Calculated properties

Task: estimate the DFT-r2SCAN result for cleavage along the (100) plane of tetragonal ruthenium dioxide in P42/mnm, no. 136 (rutile-type structure) (remark: this method missed its lab check; leaves out plastic flow and lattice trapping).
Answer: Griffith fracture toughness K_Ic (min. over crack front orientations) 0.90 MPa m^0.5 and mode I critical stress intensity factor from the Griffith criterion, maximized over crack-front directions 1.02 MPa m^0.5

Q: What does DFT-r2SCAN give for cleavage along the (10-10) plane of hexagonal molybdenum monocarbide in P-6m2, no. 187 (WC-type structure) (remark: this method missed its lab check; leaves out plastic flow and lattice trapping)?
A: The Griffith fracture toughness K_Ic (min. over crack front orientations) is 1.88 MPa m^0.5 and the mode I critical stress intensity factor from the Griffith criterion, maximized over crack-front directions is 1.99 MPa m^0.5.